DFT-LDA run on IrRhPd2 [C2/m] finished: N(E) within ~0.2 eV of E_F = 1.448 states/eV per atom, avg. Fermi velocity v_F = 3.443 10⁵ m/s
DFT (PBE) run on jadeite (NaAlSi₂O₆) finished: E_f = -2.7 eV atom⁻¹ [experiment: formation enthalpy -3030.9 kJ/mol (jadeite, 298 K)]